Task: estimate the r²SCAN+SOC result for C$_{8}$H$_{10}$FeO$_{4}$ (P-1, no. 2).
Answer: MAE density 0.030 MJ/m³ and magnetocrystalline energy 0.039 meV per magnetic atom